compound; symmetry; method; ΔE_f [eV/atom]
orthorhombic Nb3C4; Immm; rMS-RPBEl; 0.27